Simulation summary

## gamma-C2S, site: Ca1
r²SCAN+U ΔSCF results
ΔE_Stokes(Ce³⁺): 0.47 eV